Calculated properties

| Compound | System | Theory | Remark | Result |
|---|---|---|---|---|
| cleavage of the Ga–O bond by H3PO4 in water for the Ga(OH)2(H2O)-OGa(OH)2(H2O) cluster model of Ga2O3 | pathway with the entering group first bound to the metal, at 1 M etchant with 3 more explicit waters | r2SCAN-D4/SMD//B3LYP-D4 | this method missed its lab check; includes the metal's uptake of water; the metal may hold too few waters; forms with a further bridge, which can be much lower, were left out | complexation free energy at 25 °C (reactant complex minus separated reactants) -21.9 kJ mol⁻¹; first transition-state free energy referenced to the reactants at infinite separation (gallium–oxygen bond formation, 25 °C) -7.3 kJ mol⁻¹; G(intermediate) − G(separated reactants) at 25 °C (bond intact, new non-aqua ligand on the metal) -54.7 kJ mol⁻¹; Gibbs energy at 25 °C of the second transition state, where the gallium–oxygen bond breaks, referenced to infinitely separated reactants -24.5 kJ mol⁻¹; ΔG(separated reactants → product complex) at 25 °C -41.5 kJ mol⁻¹ |
| aqueous cleavage of the Si-Si bond of SiF-Si at a corner of a ten-atom cage cut from silicon and capped with H, as on a (111) face (a cluster model of silicon) by F⁻ | explicit solvation by 3 further H2O, 1 mol dm⁻³ etchant, by an associative mechanism | PBE0-D3(BJ)/SMD//B3LYP-D4 | this method missed its lab check | complexation free energy at 25 °C (reactant complex minus separated reactants) 35.9 kJ mol⁻¹; G(first intermediate, adduct) − G(separated reactants) at 25 °C 30.7 kJ mol⁻¹; Gibbs free energy change at 25 °C from the separated reactants to the second intermediate, with the bond broken and a new group bonded to the central atom 67.5 kJ mol⁻¹; ΔG(INT3) vs. separated reactants (bond broken, new group on the center, 25 °C) 77.9 kJ mol⁻¹; relative Gibbs energy of TS4 (hydrogen transfer, 25 °C, separated reactants taken as zero) 75.6 kJ mol⁻¹; ΔG(separated reactants → product complex) at 25 °C -38.3 kJ mol⁻¹ |
| solution-phase Si-Si bond oxidation of Si(OH)3-SiH3 (Si cluster model, oxidizer: Cl2, solvent: water) | +3 explicit H2O, 1 M etchant, 1-step oxidation | DLPNO-CCSD(T)/CBS//B3LYP-D4 plus ωB97M-V/SMD solvation | this method missed its lab check | complexation free energy at 25 °C (reactant complex minus separated reactants) 20.0 kJ mol⁻¹; Gibbs energy of the transition state relative to the separated reactants (2 Si-Cl bonds form, Si-Si breaks and Cl-Cl breaks, 25 °C) 85.0 kJ/mol; ΔG(separated reactants → product complex) at 25 °C -400.9 kJ mol⁻¹ |
| Ge–H bond scission by HF2⁻(aq) in the SiGe model cluster Ge(SiH3)F2–H | explicit solvation by 3 further H2O, 1 mol dm⁻³ etchant, by an associative mechanism | ωB97M-V/C-PCM//B3LYP-D4 | this method missed its lab check | complexation free energy at 25 °C (reactant complex minus separated reactants) 8.1 kJ mol⁻¹; G(first intermediate, adduct) − G(separated reactants) at 25 °C 7.3 kJ mol⁻¹; G_rel of intermediate 2 (adduct, 25 °C, reference: reactants at infinite separation) 64.4 kJ mol⁻¹; Gibbs energy of the third transition state relative to the separated reactants (Ge-H breaks and H transfer, 25 °C) 102.5 kJ/mol; ΔG(separated reactants → product complex) at 25 °C -32.3 kJ mol⁻¹ |
| aqueous oxidation of the Si-Si bond of SiH2-Si on an edge of a ten-atom cage cut from silicon and capped with H, as on a (100) face (a cluster model of silicon) by peracetic acid | +3 explicit H2O, 1 M etchant, 1-step oxidation | LC-ωPBE-D3(BJ)/SMD//B3LYP-D4 | this method missed its lab check | complexation free energy at 25 °C (reactant complex minus separated reactants) 21.5 kJ mol⁻¹; Gibbs energy of the transition state relative to the separated reactants (2 Si-O bonds form, Si-Si breaks, O-O breaks and H transfer, 25 °C) 142.0 kJ/mol; ΔG(separated reactants → product complex) at 25 °C -437.9 kJ mol⁻¹ |
| reaction SiH(SiH3)(OH)-SiH3 + OH⁻ (Si-Si cleavage, aqueous, Si cluster model) | explicit solvation by 3 further H2O, 1 mol dm⁻³ etchant, by an associative mechanism | LC-ωPBE-D3(BJ)/SMD//B3LYP-D4 | this method missed its lab check | complexation free energy at 25 °C (reactant complex minus separated reactants) -10.2 kJ mol⁻¹; first transition-state free energy referenced to the reactants at infinite separation (silicon–oxygen bond formation, 25 °C) 42.0 kJ mol⁻¹; G(first intermediate, adduct) − G(separated reactants) at 25 °C 20.7 kJ mol⁻¹; G(TS2) − G(separated reactants) for the Si–Si bond-breaking step at 25 °C 35.2 kJ mol⁻¹; Gibbs free energy change at 25 °C from the separated reactants to the second intermediate, with the bond broken and a new group bonded to the central atom 14.0 kJ mol⁻¹; Gibbs free energy of TS3 (H transfer) relative to the separated reactants at 25 °C 15.3 kJ mol⁻¹ |
| Ge–O bond-breaking reaction in aqueous OH⁻ etching of SiGe oxide, modeled by the Ge(OH)3-OSi(OH)3 cluster | explicit solvation by 3 further H2O, 1 mol dm⁻³ etchant, by an associative mechanism | r2SCAN-D4/SMD//B3LYP-D4 | this method missed its lab check | complexation free energy at 25 °C (reactant complex minus separated reactants) -36.8 kJ mol⁻¹; G_rel of the Ge–O bond-forming, H-transfer transition state TS1 (25 °C, zero at separated reactants) -25.5 kJ mol⁻¹; ΔG(separated reactants → intermediate adduct) at 25 °C -41.5 kJ mol⁻¹; Gibbs energy at 25 °C of the second transition state, where the germanium–oxygen bond breaks, referenced to infinitely separated reactants -13.7 kJ mol⁻¹; ΔG(separated reactants → product complex) at 25 °C -28.0 kJ mol⁻¹ |
| aqueous Si-Br scission on post-halogen-etch Si (Si(SiH3)3-Br cluster) with F⁻ as the attacking species | explicit solvation by 3 further H2O, 1 mol dm⁻³ etchant, by an associative mechanism | DLPNO-CCSD(T)/CBS//B3LYP-D4 plus ωB97M-V/SMD solvation | this method missed its lab check | complexation free energy at 25 °C (reactant complex minus separated reactants) 60.4 kJ mol⁻¹; ΔG(separated reactants → intermediate adduct) at 25 °C -29.0 kJ mol⁻¹; ΔG(separated reactants → product complex) at 25 °C -34.8 kJ mol⁻¹ |
| splitting of Si(CH3)(OH)2–OH (a cluster mimicking low-k organosilica) at the Si–O bond by HF and H3O⁺ acting together in water | reactants plus 3 explicit H2O, preformed etchant complex conc. 1 M, associative mechanism | r2SCAN-D4/SMD//B3LYP-D4 | this method missed its lab check | complexation free energy at 25 °C (reactant complex minus separated reactants) 17.4 kJ mol⁻¹; G(TS1) − ΣG(isolated reactants) at 25 °C (Si–F bond formation and 3 H transfers) 59.3 kJ mol⁻¹; G(first intermediate, adduct) − G(separated reactants) at 25 °C 25.1 kJ mol⁻¹; G_rel of intermediate 2 (adduct, 25 °C, reference: reactants at infinite separation) 24.8 kJ mol⁻¹; ΔG(separated reactants → product complex) at 25 °C -8.2 kJ mol⁻¹ |
| NH2O⁻ attack on a GeH2(SiH3)-SiH3 cluster representing SiGe with Ge–Si bond rupture in aqueous medium | 3 extra explicit H2O, [etchant] = 1 M, direct route, no adduct | ωB97M-V/C-PCM//B3LYP-D4 | this method missed its lab check | complexation free energy at 25 °C (reactant complex minus separated reactants) 37.5 kJ mol⁻¹; Gibbs free energy of the intermediate (bond cleaved, new group on the central atom) relative to the separated reactants at 25 °C 95.1 kJ mol⁻¹; ΔG(TS2, Ge–O formation + H transfer) vs. separated reactants at 25 °C 117.2 kJ mol⁻¹; ΔG(separated reactants → product complex) at 25 °C 24.1 kJ mol⁻¹ |
| cleavage of the Si–N bond by aqueous F⁻ in the Si(NH2)3-NHBH2 cluster model of SiBN | explicit solvation by 3 further H2O, 1 mol dm⁻³ etchant, by an associative mechanism | ωB97M-V/C-PCM//B3LYP-D4 | this method missed its lab check | complexation free energy at 25 °C (reactant complex minus separated reactants) 34.1 kJ mol⁻¹; first transition-state free energy referenced to the reactants at infinite separation (silicon–fluorine bond formation, 25 °C) 69.7 kJ mol⁻¹; ΔG(separated reactants → intermediate adduct) at 25 °C 38.9 kJ mol⁻¹; G(TS2) − G(separated reactants) for Si–N bond breaking with H transfer at 25 °C 120.9 kJ mol⁻¹; ΔG(separated reactants → product complex) at 25 °C -11.0 kJ mol⁻¹ |
| Si-O bond breaking by F⁻ (aqueous, SiO_xN_y cluster model Si(NHSiH3)(OSiH3)(OH)-OSiH3) | explicit solvation by 3 further H2O, 1 mol dm⁻³ etchant, by an associative mechanism | ωB97M-V/SMD//B3LYP-D4 | this method missed its lab check | complexation free energy at 25 °C (reactant complex minus separated reactants) 25.1 kJ mol⁻¹; first transition-state free energy referenced to the reactants at infinite separation (silicon–fluorine bond formation, 25 °C) 34.2 kJ mol⁻¹; ΔG(separated reactants → intermediate adduct) at 25 °C 22.7 kJ mol⁻¹; Gibbs energy at 25 °C of the second transition state, where the silicon–oxygen bond breaks, referenced to infinitely separated reactants 66.7 kJ mol⁻¹; ΔG(separated reactants → product complex) at 25 °C 33.5 kJ mol⁻¹ |